{"compound": "orthorhombic Y2CoSn6", "space_group": "Cmmm", "method": "r²SCAN", "Fermi-level density of states [per eV per atom]": 0.40}
{"compound": "LaSc3", "space_group": "P-6m2", "method": "r²SCAN", "Fermi-level density of states [per eV per atom]": 1.07}
{"compound": "Sr2MnZn3Ge4", "space_group": "P-4m2", "method": "r²SCAN", "Fermi-level density of states [per eV per atom]": 0.15}
{"compound": "ScZr2Ag", "space_group": "Cm", "method": "r²SCAN", "Fermi-level density of states [per eV per atom]": 0.80}
{"compound": "rhombohedral Cu3Al", "space_group": "R-3m", "method": "r²SCAN", "Fermi-level density of states [per eV per atom]": 0.27}
{"compound": "orthorhombic Y5Pd2Ga4", "space_group": "Pbam", "method": "r²SCAN", "Fermi-level density of states [per eV per atom]": 0.56}
{"compound": "tetragonal PdSe", "space_group": "P42/m", "method": "r²SCAN", "Fermi-level density of states [per eV per atom]": 0.050}
{"compound": "HfTiPd", "space_group": "I4mm", "method": "r²SCAN", "Fermi-level density of states [per eV per atom]": 0.58}
{"compound": "TmNiSi2", "space_group": "Cmcm", "method": "r²SCAN", "Fermi-level density of states [per eV per atom]": 0.32}
{"compound": "tetragonal YNi2Cu4", "space_group": "I4/mmm", "method": "r²SCAN", "Fermi-level density of states [per eV per atom]": 0.43}
{"compound": "tetragonal Ca5ZnIn4", "space_group": "P4/mmm", "method": "r²SCAN", "Fermi-level density of states [per eV per atom]": 0.47}
{"compound": "monoclinic Ti3VMo", "space_group": "P21/m", "method": "r²SCAN", "Fermi-level density of states [per eV per atom]": 0.97}
{"compound": "monoclinic Sr3NiC4", "space_group": "C2/m", "method": "r²SCAN", "Fermi-level density of states [per eV per atom]": 0.36}
{"compound": "Ti3PdIn2", "space_group": "P4/mmm", "method": "r²SCAN", "Fermi-level density of states [per eV per atom]": 0.49}
{"compound": "zincblende GaBi", "method": "r²SCAN+rVV10", "Fermi-level density of states [per eV per atom]": 0.051}
{"compound": "tetragonal Zr4MoPd3", "space_group": "P4/mmm", "method": "r²SCAN", "Fermi-level density of states [per eV per atom]": 0.95}
{"compound": "monoclinic CoNi4Rh2Ir", "space_group": "P2/m", "method": "r²SCAN", "Fermi-level density of states [per eV per atom]": 0.95}
{"compound": "tetragonal La2YPd9", "space_group": "P4/mmm", "method": "r²SCAN", "Fermi-level density of states [per eV per atom]": 0.24}
{"compound": "MnZnGa2", "space_group": "P4/mmm", "method": "r²SCAN", "Fermi-level density of states [per eV per atom]": 0.22}
{"compound": "trigonal La3PSe2", "space_group": "P-3m1", "method": "r²SCAN+rVV10", "Fermi-level density of states [per eV per atom]": 0.44}
{"compound": "Mg3Ir4Ge4", "space_group": "Immm", "method": "r²SCAN", "Fermi-level density of states [per eV per atom]": 0.26}
{"compound": "orthorhombic La2PdCu3", "space_group": "Pmm2", "method": "r²SCAN", "Fermi-level density of states [per eV per atom]": 0.70}
{"compound": "monoclinic Ni3RhGe4", "space_group": "Pm", "method": "r²SCAN", "Fermi-level density of states [per eV per atom]": 0.27}
{"compound": "trigonal Zr4CAs2N", "space_group": "P-3m1", "method": "r²SCAN", "Fermi-level density of states [per eV per atom]": 0.37}
{"compound": "hexagonal Ni3Ge", "space_group": "P63/mmc", "method": "r²SCAN", "Fermi-level density of states [per eV per atom]": 0.52}
{"compound": "orthorhombic CoNi5", "space_group": "Cmmm", "method": "r²SCAN", "Fermi-level density of states [per eV per atom]": 0.95}
{"compound": "monoclinic Mg2In8Sn", "space_group": "C2/m", "method": "r²SCAN", "Fermi-level density of states [per eV per atom]": 0.43}
{"compound": "Sc5NbN6", "space_group": "C2/m", "method": "r²SCAN", "Fermi-level density of states [per eV per atom]": 0.22}
{"compound": "monoclinic ScAgAu4", "space_group": "C2/m", "method": "r²SCAN", "Fermi-level density of states [per eV per atom]": 0.40}
{"compound": "BaCu3", "space_group": "Pmmn", "method": "r²SCAN", "Fermi-level density of states [per eV per atom]": 0.40}
{"compound": "tetragonal HfFeRuGa", "space_group": "I-4m2", "method": "r²SCAN", "Fermi-level density of states [per eV per atom]": 0.18}
{"compound": "CaCuZn", "space_group": "Imm2", "method": "r²SCAN", "Fermi-level density of states [per eV per atom]": 0.51}